Calculated properties

- W2Si (P4/mmm): r2SCAN mass density 14.91 g/cm3, ΔE vs. competing phases -1 meV/atom, Fermi-level density of states 0.27 per eV per atom